First-principles data

Compound, Space group, Case, Functional, Remark, Result
"Br-adsorbed Rh(111) (θ = 5.4 Br/nm², initially adsorbate-free surface)", -, "removal of one surface atom as Rh(g), 0.75 nm² surface cell", r2SCAN+rVV10, not checked against measurements; an upper bound; r2SCAN+rVV10's magnetism here may be an artefact, "removal energy (at the easiest site found, with any ligands taken from the surface) 6.76 eV"
[Ru(C₂H₃O₂)(OH)(H₂O)₄](aq), -, "octahedral, singlet, ligand bound by 1 carboxyl O; ligand, in any protonation state: acetate", B3LYP-D4/C-PCM with 12 explicit outer waters, -, mean bond length from Ru to the ligand's carboxyl O 2.109 Å; mean bond length from Ru to hydroxide 2.144 Å; mean bond length from Ru to water 2.162 Å; number of hydrogen bonds donated to the outer waters 7; number of hydrogen bonds accepted from the outer waters 7
aqueous [Bi(C2H3O2)2(H2O)5]⁺, -, "distorted dodecahedral, singlet, ligand bound by 3 carboxyl O; ligand, in any protonation state: acetate", ωB97M-V/SMD//B3LYP-D4 with no outer waters, -, HOMO energy -10.120 eV; LUMO energy (may be a diffuse state) 0.472 eV; continuum solvation energy -364.1 kJ/mol; dipole moment (about the center of mass) 14.14 D
(OH + H)/Si(100)-(2×1) with one pair on every dimer and all pairs oriented alike along the row, -, "band of the bend of OH bonded to Si (mixed with the Si-O stretch of OH bonded to Si; motion of the slab's own bonds; the lower in wavenumber of 2 such; one mode per cell) at the reacting site before the step O-H* + O-MoO2Cl* → (O)2MoO2* + HCl (earlier: MoO2Cl2 binds at O-H and loses Cl as HCl), cell area 1.2 nm²", DFT (PBEsol), "not checked against measurements; another conformer than in r2SCAN+rVV10; rough, from few k-points", "infrared intensity (per cell, summed over both in-plane directions) 72 km/mol"
bare (110)-oriented InP surface, -, "recoil ejection of P from the surface, P recoil of 6.967 eV, one trajectory, polar 50° from the outward normal, azimuth random among open directions, P 0.01 Å below the topmost atom with 3 bonds to surface In atoms, 1.47 nm² cell, 0 K", r2SCAN molecular dynamics, -, rise of the P (at 127.93 fs) 3.53 Å
gaseous RhBr(CO), -, name: bromo(carbonyl)rhodium, G0W0@ωB97X-D3(BJ)//ωB97X-D3(BJ), not checked against measurements, "binding energy of occupied level 13 (counted from the highest, with levels of like energy grouped) 22.6 eV; binding energy of occupied level 14 (counted from the highest, with levels of like energy grouped) 36.2 eV"
reaction 4 AlH3(N(CH3)3)(g) + NiCp(NO)(g) → NiAl3(s) + AlCp(g) + 4 N(CH3)3(g) + 7/2 H2(g) + NH3(g) + H2O(g), -, -, CCSD(T) with measured sublimation enthalpies and rev-vdW-DF2's formation energy of the solid, -, reaction enthalpy at 298 K -3.59 eV
amorphous Ga₂O₃, -, "Ga atom (bonded to 5 O at 1.87 to 1.98 Å) (the lower in coupling of 2 such), defect-free, melt-quenched sample 6", LAK on r2SCAN geometries, such values missed their lab check; a learned potential made the glass, quadrupole coupling C_Q of ⁷¹Ga -15.0 MHz
m-HfO₂, -, "substitutional Al impurity at the Hf site complexed with the O vacancy, 3-fold Hf-coordinated O site, mean distance 2.08 Å, total magnetic moment 1 μB for q = 0 and 0 μB for q = -1, metastable configuration for q = -1", HISS, such values missed their lab check, "relaxation energy (charge 0, from the geometry of charge -1) 1.12 eV; Huang Rhys factor (charge 0, from the geometry of charge -1) 34; effective phonon energy (charge 0, along the 0/-1 configuration coordinate) 27 meV; relaxation energy (charge -1, from the geometry of charge 0) 0.99 eV; Huang Rhys factor (charge -1, from the geometry of charge 0) 31; effective phonon energy (charge -1, along the 0/-1 configuration coordinate) 25 meV"
polar orthorhombic (Pca21) Hf0.5Zr0.5O2 with Ho on 6.25% of the cation sites and compensating vacancies on 1.56% of the O sites, -, "stress-free, one quasi-random Hf15Zr15Ho2O63 cell", HSE06 on r2SCAN+rVV10 geometries, not checked against measurements; 4f levels left out, calculated band gap (counting any defect levels) 4.9 eV
(100) ScF₃ at the fivefold site, -, "reaction Sc(dmae)3* → Sc vacancy + Sc(dmae)3(g) (dmae = 2-dimethylaminoethoxide) at a top Sc atom (originally bonded to 5 F), 1.62 nm² surface cell", HSE06-D3(BJ)//r2SCAN+rVV10, not checked against measurements; crowded by its periodic images; includes a rearrangement of the surface; the vacancy's form may be peculiar to r2SCAN+rVV10, desorption energy of the etch product 7.20 eV
rock salt MgO, -, "substitutional Hg impurity at the Mg site, charge -1, spin 1/2, about Oh symmetry, nucleus: Mg with 6 O at 1.93 to 2.13 Å, 4.29 Å from the atom with the most spin, mean of 6 alike", PBEsol on HSE06 geometries, -, quadrupole coupling eQVzz/h of ²⁵Mg -9.91 MHz; net spin on the atom (in its Voronoi cell) 0.008 electrons
ordered Ga₀.₅Al₀.₅Sb, "P4̄m2, tetragonal", "C at an interstitial site, ordered phase of the alloy", r2SCAN+rVV10 with HSE06 band edges, "a charge may not be stable; a lower state may be missing; spin-orbit coupling matters here, and is left out", transition level above valence band (-1/-2) 0.97 eV; transition level below conduction band (-1/-2) 0.12 eV
cubic Sc₂O₃, "Ia3̄, cubic", "substitutional F impurity at the O site complexed with a substitutional F impurity at the O site, lowest formation energy configuration for each q", hybrid DFT (HSE06), not checked against measurements, lowest principal value of the elastic dipole (positive if it expands the crystal) (charge 0) 3.5 eV; middle principal value of the elastic dipole (positive if it expands the crystal) (charge 0) 5.1 eV; highest principal value of the elastic dipole (positive if it expands the crystal) (charge 0) 9.5 eV
amorphous Ga-Zn oxide (Ga:Zn = 1:5), -, "O atom (of a hydroxyl; neighbours Ga at 1.84 Å (which has 4 O), Zn at 2.03 Å (4 O); H at 0.987 Å; 0.99 Å from the defect) at interstitial H (charge +1; as a hydroxyl; nearest metals Zn at 2.3 Å, Zn at 2.4 Å, Zn at 2.4 Å, Ga at 2.6 Å and Zn at 3.1 Å)", r2SCAN with a full core hole, such values missed their lab check; a learned potential made the glass; includes a lasting rearrangement of the glass, shift of the onset of the O K-edge absorption (relative to the same atom without the defect) 1.84 eV; shift of the centroid of the O K-edge absorption (relative to the same atom without the defect) 1.36 eV
polar o-phase (Pca21) ZrO₂ (011) film with 8 layers of metal ions and vacuum on both sides, -, "polarization along c, fluorine substituted for oxygen 2:1 on both surfaces, 2 O replaced per surface per 38 Å² cell", r2SCAN on r2SCAN+rVV10 geometries, not checked against measurements; includes the effect of the field from its faces' net charge; the bare film is only metastable; it may have no barrier to the lower form; only metastable, "energy change from the bare film (per O replaced by 2 F, taking up HF and giving off H2O, negative if favorable) -2.434 eV"